Computed values

Crystal	Symmetry	Method	Formation energy from the elements [eV per atom]
Sn2SSe	I41/amd	SCAN	-0.37
RhS6Sc3	R-3	vdW-DF2	-1.68
AsGa3S2	Immm	r²SCAN	-0.38
Mg2N4SiSn	I-42m	PET-OMAD-S (machine-learned potential)	-0.82